First-principles data

C$_{14}$H$_{18}$Cl$_{2}$N$_{2}$Pt (space group P2$_{1}$/c, #14); r2SCAN+SOC; energy separation of the spin-split valence bands: 0.00 meV; spin-splitting coefficient α$_{VB}$: 0.00 eV Å; magnitude of the conduction-band spin splitting: 0.00 meV; CB spin-splitting coefficient α: 0.00 eV Å
Bi3In4S10 (space group P-1); r2SCAN+SOC; energy separation of the spin-split valence bands: 0.00 meV; spin-splitting coefficient α$_{VB}$: 0.00 eV Å; magnitude of the conduction-band spin splitting: 0.00 meV; CB spin-splitting coefficient α: 0.00 eV Å